First-principles data

Compound & Space group & Functional & Result \\
\hline
ordered Sn$_{0.75}$Si$_{0.25}$ & I$\bar{4}$2d & r²SCAN & computed minimum vertical gap between the valence and conduction bands 0.17 eV \\
Ca$_2$MgZnAs$_2$Cl$_2$ & R3m & HSE & computed minimum vertical gap between the valence and conduction bands 2.18 eV; calculated density 3.19 g/cm³; energy above the convex hull of competing phases 11 meV atom⁻¹ \\